substrate-free HfO2 film with a thickness of 8 cation layers, cut parallel to the (011) plane of the polar Pca21 crystal, polar along c, each face carrying 1 H2O per 37 Å² cell, with 1 H⁺ fewer on the positive face and 1 more on the negative face by LDA on r2SCAN+rVV10 geometries (remark: not checked against measurements) → E_surf (mean of both faces, relative to the crystal and free H2O at 0 K) 0.87 J m⁻², energy with respect to the bulk monoclinic (P21/c) phase and isolated H2O at 0 K 301.9 meV per cation, parent-crystal ΔE vs. bulk monoclinic (P21/c) 48.6 meV per cation